Simulation summary

Within PBEsol ΔSCF on HSE06 geometries, a Ge atom (bonded to 3 Si at 2.40 to 2.49 Å; 2.1 Å from the defect's centre; 7.8 Å into the Si0.5Ge0.5 from the other interface) at a Si vacancy (charge -1; spin moment 1 μB; 7.7 Å into the Si0.5Ge0.5 from the interface) in a stack of heteroepitaxial Si₀.₅Ge₀.₅ on Si(001) constrained to the substrate's in-plane lattice constant (remark: atoms' shifts narrowly missed their lab check; one small model of the interface) is found to have an initial-state part of the Ge 2p shift (relative to the mean line inside the Si0.5Ge0.5 without the defect) of -0.56 eV and a final-state (screening) part of the Ge 2p shift (relative to the mean line inside the Si0.5Ge0.5 without the defect) of -0.20 eV.